Within GGA-PBE, InAlO3 in C2/m, No. 12 is found to have a formation energy of -2.17 eV atom⁻¹.

Within LAK, NaLaHfPbO6 in F-43m (remark: doubtful: it includes the strain energy of another functional's geometry) is found to have a formation energy of -2.60 eV atom⁻¹.

ordered Sn0.5Ge0.5S in Cm, No. 8 was studied in PW91, where its formation energy equals -0.33 eV atom⁻¹.

Within MACE-MPA-0 (machine-learned potential), Sc2InN3 in C2/m, No. 12 (C2/m atomic arrangement with 44% mixed pairs) is found to have a formation energy of -1.21 eV atom⁻¹.

Within RPBE, GeBi2Se2Te2 in Imm2, No. 44 (remark: doubtful: it includes the strain energy of another functional's geometry) is found to have a formation energy of -0.13 eV atom⁻¹.

Within GGA-PBE, BaSrIn4Bi4 in P-3m1, No. 164 is found to have a formation energy of -0.37 eV atom⁻¹.

Within PBE+D3, ZnF2 in Fm-3m is found to have a formation energy of -2.17 eV atom⁻¹. Experimentally, ZnF2 (P42/mnm) has a formation enthalpy of -764.4 kJ/mol, or -2.641 eV/atom (298 K, fluorine bomb calorimetry).

Within PET-OMat-S (machine-learned potential), InN in P-6m2, No. 187 (P-6m2 before relaxation) (remark: doubtful: it includes the strain energy of another functional's geometry) is found to have a formation energy of 0.39 eV atom⁻¹. When InN (P63mc) is measured, the formation enthalpy is -4.8 kcal/mol (298 K).